Computed values

Compound & Case & Method & Remark & Adsorption energy (negative if bound) [eV] \\
\hline
CO/c-TaN(100), clean surface, distorted & coverage 0.65 per nm², intact & RPA@PBEsol//r2SCAN+rVV10 & not checked against measurements; the thin slab distorts; the surface is metastable, as it has a lower form; at best metastable, as a reacted form is lower in r2SCAN+rVV10; a bond of the surface opens & -2.24 \\
SiH$_4$(ads) on Si$_{0.5}$Ge$_{0.5}$(100)-(2×1)-H, with two H per dimer, one on each atom & coverage 0.82 per nm², intact & RPA@PBEsol//r2SCAN+rVV10 & not checked against measurements; one random arrangement of the alloy & -0.17 \\